1. gas-phase ion-pair formation e⁻ + AsEt → As⁻ + C2H5⁺ + e⁻: ωB97M-V//ωB97X-D3(BJ) (remark: not checked against measurements) thermodynamic threshold (T = 0 K) 9.45 eV
2. gas-phase dissociative ionization e⁻ + HfCl3(OEt) → HfCl2(OEt)⁺ + Cl + 2 e⁻: B2GP-PLYP-D3(BJ)//ωB97X-D3(BJ) (remark: not checked against measurements) thermodynamic threshold (T = 0 K) 12.32 eV
3. electron-impact fragmentation of AlCl2(PH3) gas into the cation AlCl(PH3)⁺ and the atomic anion Cl⁻: PBE0-D3(BJ)//ωB97X-D3(BJ) (remark: not checked against measurements) thermodynamic threshold (T = 0 K) 7.46 eV
4. fragmentation of an isolated La(OH)3 molecule into La(OH)2⁻ and OH upon electron attachment: ωB97M-V//ωB97X-D3(BJ) (remark: not checked against measurements) thermodynamic threshold (T = 0 K) 4.69 eV
5. CN⁺ + CHF2 + 2e⁻ fragmentation channel of gas-phase CHF2CN under electron impact, parent molecule: difluoroacetonitrile: PBE0-D3(BJ)//ωB97X-D3(BJ) thermodynamic threshold (T = 0 K) 18.76 eV
6. gas-phase negative ion formation via e⁻ + TiFCl → TiF⁻ + Cl: CCSD(T)//ωB97X-D3(BJ) (remark: not checked against measurements) thermodynamic threshold (T = 0 K) 3.99 eV
7. gas-phase electron-impact dissociative ionization e + SiH2F → SiHF⁺ + H + 2e: B2GP-PLYP-D3(BJ)//ωB97X-D3(BJ) (remark: not checked against measurements) thermodynamic threshold (T = 0 K) 11.80 eV
8. gas-phase negative ion formation via e⁻ + InCl(AsH3) → In(AsH3)⁻ + Cl: ωB97M-V//ωB97X-D3(BJ) (remark: not checked against measurements) thermodynamic threshold (T = 0 K) 4.20 eV
9. the gas-phase dissociative electron attachment e⁻ + WCl2(NH2) → WCl2 + NH2⁻: B2GP-PLYP-D3(BJ)//ωB97X-D3(BJ) (remark: not checked against measurements; a ground state's spin is unsure) thermodynamic threshold (T = 0 K) 3.70 eV
10. electron-impact fragmentation of CHCl gas into the cation CCl⁺ and the atomic anion H⁻: r2SCAN-D4//ωB97X-D3(BJ) (remark: not checked against measurements; a ground state's spin is unsure) thermodynamic threshold (T = 0 K) 11.78 eV
11. fragmentation of an isolated Ru(CO)4(N2) molecule into Ru(CO)4⁻ and N2 upon electron attachment: r2SCAN-D4//ωB97X-D3(BJ) (remark: not checked against measurements) thermodynamic threshold (T = 0 K) -1.69 eV
12. the gas-phase dissociative ionization e⁻ + Nb(NtBu)Br → NbBr⁺ + NtBu + 2 e⁻: r2SCAN-D4//ωB97X-D3(BJ) (remark: not checked against measurements) thermodynamic threshold (T = 0 K) 12.51 eV
13. gas-phase ion-pair formation e⁻ + AlCl3(thf) → AlCl3⁻ + THF⁺ + e⁻, thf: tetrahydrofuran: r2SCAN-D4//ωB97X-D3(BJ) (remark: not checked against measurements) thermodynamic threshold (T = 0 K) 9.04 eV
14. SiH3⁺ + Si2H5 + 2e⁻ fragmentation channel of gas-phase Si3H8 under electron impact: ωB97M-V//ωB97X-D3(BJ) (remark: not checked against measurements) thermodynamic threshold (T = 0 K) 11.20 eV
15. the gas-phase ion-pair formation e⁻ + InMe2(SiH3) → InMe2⁺ + SiH3⁻ + e⁻: ωB97M-V//ωB97X-D3(BJ) (remark: not checked against measurements) thermodynamic threshold (T = 0 K) 7.08 eV
16. gas-phase electron-impact dissociative ionization e + AlH2(SH) → AlH(SH)⁺ + H + 2e: r2SCAN-D4//ωB97X-D3(BJ) (remark: not checked against measurements) thermodynamic threshold (T = 0 K) 10.67 eV